{"compound": "chalcopyrite SnMgAs₂", "system": "Al-on-Sn substitution", "method": "r2SCAN+rVV10 with HSE06 band edges", "acceptor ionization energy (-/0) [eV]": 0.03, "(-/0) CTL below the CBM [eV]": 1.27}
{"compound": "AlW₃ (100)", "space_group": "Pm3̄n", "system": "outermost layer a half-occupied layer of W, subsurface W₂Al", "method": "r2SCAN meta-GGA", "half the trace of the surface stress tensor (tensile positive) [N/m]": 2.6}
{"compound": "Zr₂HfCa₃N₆", "space_group": "C2/m", "system": "La-on-Ca substitution, site 2a at 0 0 0", "method": "HSE06 hybrid DFT", "(0/+) CTL above the VBM [eV]": 1.41, "donor ionization energy (0/+) [eV]": 0.00}
{"compound": "Al₂Pt₂PdZr₃Mg (010)", "space_group": "Amm2", "system": "outermost layer a half-occupied layer of MgZrPd, subsurface Al", "method": "r2SCAN meta-GGA", "γ_surf [J/m²]": 1.90}